| compound | theory | adatom–Co bond length (shortest) at the most stable site [Å] | adatom z coordinate at its ground-state site, with the clean surface's topmost atom at z = 0 [Å] | QTAIM (Bader) charge at the minimum-energy site [e] | size of the adatom's Hirshfeld spin moment at its lowest-energy binding site [Bohr magnetons] | relative energy of the hcp site with respect to the fcc site [eV] |
|---|---|---|---|---|---|---|
| isolated Hf adatom on Co(0001) | RPBE | 2.38 | 1.83 | 0.98 | 0.59 | -0.176 |